DFT results

We ran DFT (PBE) on GeSi5N8 [Pm] (under +2.25% shear between [001] and [010]) and found that its mean nearest-neighbour distance is 1.749 Å, its d_min(Si–first shell) is 1.724 Å and its longest Si bond length in the first coordination shell is 1.770 Å.
We ran DFT-LDA on strontium selenide [Fm-3m] (under +3.6% shear between [001] and [110]) and found that its mean nearest-neighbour distance is 3.068 Å, its d_min(Sr–first shell) is 3.068 Å and its longest Sr bond length in the first coordination shell is 3.068 Å.
We ran DFT (PBE) on TiV [Cmmm] (on the lattice of TiNb) and found that its mean nearest-neighbour distance is 2.834 Å and its average distance from the V site to its 8 nearest neighbors is 2.836 Å.
When a freestanding sheet of ZrSSe is calculated with DFT-LDA, the mean nearest-neighbour distance is 2.561 Å, the thickness t measured between outermost atomic centres is 3.197 Å, the a is 3.661 Å, the cell length b is 6.322 Å and the average distance from the Zr site to its 6 nearest neighbors is 2.593 Å.
When In3PAs2 [P3m1] (ε = +2% along [0001], all other strain components zero) is calculated with DFT (PBE), the mean nearest-neighbour distance is 2.648 Å, the d_min(As–first shell) is 2.673 Å and the longest As bond length in the first coordination shell is 2.713 Å.
We ran DFT (PBE) on Ti2MoVSi4 [Pmm2] (+3% equibiaxial strain in (010), other strain components zero) and found that its mean nearest-neighbour distance is 2.607 Å, its d_min(Ti–first shell) is 2.691 Å and its longest Ti bond length in the first coordination shell is 3.026 Å.
We ran DFT (PBEsol) on anatase titanium dioxide (under +1.5% shear between [100] and [001]) and found that its mean nearest-neighbour distance is 1.929 Å, its d_min(Ti–first shell) is 1.928 Å and its longest Ti bond length in the first coordination shell is 1.985 Å.
When WMo3SeTe7 [Pm] (+1% uniaxial strain along [100], other dimensions held) is calculated with PBE+D3(BJ), the mean nearest-neighbour distance is 2.711 Å, the d_min(Se–first shell) is 2.633 Å and the longest Se bond length in the first coordination shell is 2.688 Å.
We ran DFT (PBEsol) on a sheet of HfZrBi2ICl and found that its mean nearest-neighbour distance is 2.754 Å, its thickness t measured between outermost atomic centres is 4.383 Å, its a is 6.757 Å, its cell length b is 7.708 Å and its average distance from the Bi site to its 3 nearest neighbors is 2.994 Å.
We ran DFT (PBE) on HfWO5 [Pmm2] (on the lattice of TiWO5) and found that its mean nearest-neighbour distance is 1.872 Å and its average distance from the Hf site to its 2 nearest neighbors is 1.926 Å.
We ran DFT (PBEsol) on a sheet of VTe2 (+2% biaxial strain in its plane) and found that its mean nearest-neighbour distance is 2.680 Å, its thickness t measured between outermost atomic centres is 3.422 Å, its d_min(Te–first shell) is 2.680 Å and its longest Te bond length in the first coordination shell is 2.680 Å.
When Sn3Se4Te2 [P-3m1] (+2% equibiaxial strain in (0001), other strain components zero) is calculated with PBE+D3(BJ), the mean nearest-neighbour distance is 2.830 Å, the d_min(Sn–first shell) is 2.770 Å and the longest Sn bond length in the first coordination shell is 2.941 Å.
We ran DFT (PBEsol) on RbSbO2 [C2/c] (lattice fixed to that of CsSbO2) and found that its mean nearest-neighbour distance is 2.219 Å and its average distance from the Rb site to its 6 nearest neighbors is 3.157 Å.
When Sc2Ge2Te5 [P-3m1] (+4.5% equibiaxial strain in (0001), other strain components zero) is calculated with rev-vdW-DF2, the mean nearest-neighbour distance is 2.971 Å, the d_min(Te–first shell) is 2.885 Å and the longest Te bond length in the first coordination shell is 3.133 Å.
When SnSi4Ge5 [Cm] (ε = +4.5% along [001], all other strain components zero) is calculated with DFT (PBE), the mean nearest-neighbour distance is 2.471 Å, the d_min(Si–first shell) is 2.432 Å and the longest Si bond length in the first coordination shell is 2.524 Å.
When TiNbMo2 [C2/m] (under +1.5% shear between [001] and [010]) is calculated with DFT (PBE), the mean nearest-neighbour distance is 2.713 Å, the d_min(Ti–first shell) is 2.713 Å and the longest Ti bond length in the first coordination shell is 3.227 Å.
We ran DFT (PBE) on TiMoCoNi [F-43m] (lattice fixed to that of TiMoCoAl) and found that its mean nearest-neighbour distance is 2.661 Å and its average distance from the Ni site to its 8 nearest neighbors is 2.661 Å.
When ZnHgTe2 [P-4m2] (+1.5% equibiaxial strain in (001), other strain components zero) is calculated with DFT (PBEsol), the mean nearest-neighbour distance is 2.716 Å, the d_min(Zn–first shell) is 2.678 Å and the longest Zn bond length in the first coordination shell is 2.678 Å.
We ran rVV10 on Sn5Cd3O8 [Cm] (+2.4% equibiaxial strain in (001), other strain components zero) and found that its mean nearest-neighbour distance is 2.162 Å, its d_min(Cd–first shell) is 2.251 Å and its longest Cd bond length in the first coordination shell is 2.785 Å.
We ran DFT-LDA on a freestanding sheet of In3GaSe3S (biaxial in-plane strain ε = -2.4%) and found that its mean nearest-neighbour distance is 2.479 Å, its thickness t measured between outermost atomic centres is 5.301 Å and its longest S bond length in the first coordination shell is 2.499 Å.
We ran rVV10 on PtSiCSn [P3m1] (lattice fixed to that of PbSiCSn) (remark: doubtful: a control may not isolate what it is meant to, or may not be quite as described) and found that its mean nearest-neighbour distance is 2.176 Å and its average distance from the Pt site to its first coordination shell is 3.019 Å.
When HfZr3O8 [P-4m2] (+1.8% shear strain between [110] and [001]) is calculated with DFT (PBEsol), the mean nearest-neighbour distance is 2.070 Å, the d_min(Hf–first shell) is 2.061 Å and the longest Hf bond length in the first coordination shell is 2.068 Å.
We ran DFT (PBEsol) on BiScAl2O6 [R3] (lattice fixed to that of BiFeAl2O6) and found that its mean nearest-neighbour distance is 1.945 Å and its average distance from the Sc site to its 6 nearest neighbors is 2.139 Å.
When thorianite (thoria) (+2% equibiaxial strain in (001), other strain components zero) is calculated with r2SCAN meta-GGA, the mean nearest-neighbour distance is 2.458 Å, the d_min(Th–first shell) is 2.458 Å and the longest Th bond length in the first coordination shell is 2.458 Å.
We ran DFT-LDA on Fe4Co3Pd [Im-3m] (+1.2% shear strain between [001] and [110]) and found that its mean nearest-neighbour distance is 2.432 Å, its d_min(Pd–first shell) is 2.432 Å and its longest Pd bond length in the first coordination shell is 2.460 Å.
When Bi4Ti3O12 [C2/m] (+1.6% biaxial strain in the (001) plane, other dimensions held) is calculated with DFT (PBE), the mean nearest-neighbour distance is 2.002 Å, the d_min(O–first shell) is 1.792 Å and the longest O bond length in the first coordination shell is 2.939 Å.
When Ge2Ga2Te5 [R3m] (+1.5% equibiaxial strain in (0001), other strain components zero) is calculated with rev-vdW-DF2, the mean nearest-neighbour distance is 2.831 Å and the d_min(Ge–first shell) is 2.813 Å.
We ran DFT (PBE) on a freestanding sheet of CuAlI4 (biaxial in-plane strain ε = +1%) and found that its mean nearest-neighbour distance is 2.788 Å, its thickness t measured between outermost atomic centres is 3.323 Å, its d_min(Al–first shell) is 2.730 Å and its longest Al bond length in the first coordination shell is 2.850 Å.
We ran DFT (PBEsol) on Mg7PbSe6Te2 [Amm2] (ε = +2.4% along [001], all other strain components zero) and found that its mean nearest-neighbour distance is 2.637 Å, its d_min(Se–first shell) is 2.567 Å and its longest Se bond length in the first coordination shell is 2.628 Å.
We ran DFT (PBE) on BaSrNb2O6 [Fm-3m] (-2.25% equibiaxial strain in (001), other strain components zero) and found that its mean nearest-neighbour distance is 2.173 Å, its d_min(Nb–first shell) is 1.998 Å and its longest Nb bond length in the first coordination shell is 2.044 Å.
We ran DFT-LDA on Al3RhN [Pm-3m] (lattice fixed to that of Fe3RhN) and found that its mean nearest-neighbour distance is 2.004 Å and its average distance from the Al site to its 2 nearest neighbors is 1.851 Å.
When InGaPAs [P3m1] (ε = +2.25% along [0001], all other strain components zero) is calculated with DFT (PBEsol), the mean nearest-neighbour distance is 2.453 Å, the d_min(P–first shell) is 2.393 Å and the longest P bond length in the first coordination shell is 2.532 Å.